DFT results

crystal  symmetry  system  theory  remark  result
monoclinic Na3BN2  P2_1/c, no. 14  N_i×, 24-site supercell  DFT (r2SCAN)  -  maximum atomic displacement in the host lattice 0.335 Å
orthorhombic InSc2N3(010) surface  Immm, no. 71  4.6 Å thick layer  r2SCAN+SOC  doubtful: it includes the strain energy of another functional's geometry  γ_surf 1.13 J/m²
β-tin-type InSb(100) surface  I-4m2, no. 119  14.5 Å thick layer  MACE-MPA-0 (machine-learned potential)  -  γ_surf 0.28 J/m²
R8 Ge  -  -  AM05  -  DOS within ~0.4 eV of E_F 0.137 states/eV per atom